{"formula": "Cd3Te2S", "sg": "P3m1", "xc": "HSE06, with r2SCAN's spin-orbit correction", "theoretical absorber band gap in the cell [eV]": 0.73}
{"formula": "Na2PdS2", "sg": "Cmc21", "xc": "HSE06, with r2SCAN's spin-orbit correction", "theoretical absorber band gap in the cell [eV]": 2.07}